DFT results

When tetragonal YOCl (space group P4/nmm) is calculated with derived from G0W0 with the Bethe-Salpeter equation (from r2SCAN), the theoretical mismatch between the optical gap and 5.2 eV is 1.55 eV.
We ran derived from G0W0 with the Bethe-Salpeter equation (from r2SCAN) on LiLa2TaO6 (space group R-3) and found that its theoretical mismatch between the optical gap and 5.2 eV is 0.91 eV.
When NaAlS2 (space group I4/mcm) is calculated with derived from G0W0 with the Bethe-Salpeter equation (from r2SCAN), the theoretical mismatch between the optical gap and 5.2 eV is 0.20 eV.
When RbAlS2 (space group C2/c) is calculated with derived from G0W0 with the Bethe-Salpeter equation (from r2SCAN), the theoretical mismatch between the optical gap and 5.2 eV is 0.12 eV.
We ran derived from G0W0 with the Bethe-Salpeter equation (from r2SCAN) on KLaO2 (space group R-3m) and found that its theoretical mismatch between the optical gap and 5.2 eV is 0.02 eV.